[GW (G0W0 from PBE)] wurtzite ZnO, +2.25% uniaxial strain along [0001], other dimensions held: calculated electronic band gap = 1.7 eV [experimental value: unstrained ZnO (wurtzite, P63mc): band gap 3.37 eV]